Computed values

| crystal | space group | system | functional | remark | result |
|---|---|---|---|---|---|
| Sb6Se2Te7 | P1 | - | vdW-DF-cx | - | calculated E$_{LUMO}$ − E$_{HOMO}$ 0.105 eV |
| Ba$_8$Mg | I4/mmm, no. 139 | - | DFT-PBEsol | - | heat of formation 0.0 eV/atom |
| VNi$_{12}$Ga$_3$ | P4/mmm, no. 123 | - | DFT-PBEsol | - | B$_0$ 216 GPa |
| In6Al3GaP10 | C2 | - | DFT-HSE06 | - | theoretical density 4.072 g/cm^3; average nearest-neighbour interatomic distance 2.464 Å; unit cell dimension a 5.714 Å; unit-cell parameter b 28.71 Å; cell length c 5.714 Å; β (conventional cell) 90.02 deg |
| (001) Ti$_8$Al surface | I4/mmm, no. 139 | thickness t = 3.9 Å | DFT-r2SCAN | - | mean density of states in a window of roughly ±0.2 eV centred on E$_F$ 1.105 states/eV per atom |
| NiAgZn4 | C2/m | (100) surface, 8.6 Å film | r2SCAN+rVV10 | - | surface energy per unit area 1.3 J m⁻² |
| Hf$_3$TiP$_4$ | P3m1, no. 156 | - | DFT-r2SCAN | - | heat of formation -1.4 eV/atom |
| Ti2VTa3Ge3 | Amm2 | - | DFT-PBEsol | - | mean density of states in a window of roughly ±0.4 eV centred on E$_F$ 0.830 states/eV per atom; enthalpy of mixing ΔH$_{mix}$ from the P-62m end members TiTaGe and VTaGe 16.43 meV/atom |
| Co$_2$Al$_5$ | P6$_3$/mmc, no. 194 | $\mathrm{Zn_{Co}}$ (6-fold site), 1 in every 8 substituted | vdW-DF-C09 | - | mean density of states in a window of roughly ±0.4 eV centred on E$_F$ 0.327 states/eV per atom |
| Co$_4$Pt$_5$ | I4/mmm, no. 139 | $\mathrm{Au_{Pt}}$ (next to 8 Co and 4 Pt), 1 in every 15 substituted | DFT-r2SCAN | doubtful | total spin magnetic moment of the cell 29.25 μ_B |
| HfGaF$_5$ | C2/c, no. 15 | $\mathrm{Nb_{Hf}}$, 1 in every 4 substituted | DD-RSH-CAM | - | calculated E$_{LUMO}$ − E$_{HOMO}$ 5.841 eV; total spin magnetic moment of the cell 1 μ_B |
| Ag$_4$Al$_3$ | R3, no. 146 | $\mathrm{Ag_{Al}}^{0}$, Ag-rich case, periodic cell with 28 atoms | DFT-HSE06 | doubtful: it includes the strain energy of another functional's geometry | ΔE$_f$ -0.4 eV |
| (100) CdSnZn$_2$Te$_4$ surface | C2/m, no. 12 | thickness t = 6.8 Å | DFT-PBEsol | - | mean density of states in a window of roughly ±0.2 eV centred on E$_F$ 0.240 states/eV per atom |
| Pb3CdSSe3 | - | sheet | DFT (LDA) | doubtful | ionisation energy 5.0 eV |
| (001) LaAl$_3$O$_6$ surface | C2/c, no. 15 | thickness t = 10.9 Å | DFT-HSE06 | - | calculated energy band gap 5.1 eV |
| CrIr$_3$ | Pm-3m, no. 221 | $\mathrm{Ni_{Ir}}$, 4.17% Ni-doped | PBEsol+DMFT | - | largest persistent d-electron local moment in the paramagnet 1.040 μ_B; largest instantaneous d-electron local moment 2.265 μ_B |